Simulation summary

r2SCAN meta-GGA run on Ge₈SiC [Imm2, orthorhombic] (remark: without LO-TO splitting) finished: highest phonon wavenumber at q = 0 (without LO–TO splitting) = 500 cm⁻¹